| crystal | space group | functional | net magnetization [Bohr magnetons per atom] |
|---|---|---|---|
| GdAgO | P4/nmm | HISS | 2.34 |